Calculated properties

CoPt$_{2}$Ni$_{3}$Si$_{6}$ (space group P4mm, tetragonal) (+0.5% axial strain in the [110] direction) was studied in GGA-PBEsol, where its volume equals 12.4 Å³ per atom.
Within MS-B86bl, Mg2CuGaSe4 (space group I-4) (at 2 GPa) is found to have a volume of 23.7 Å³ per atom.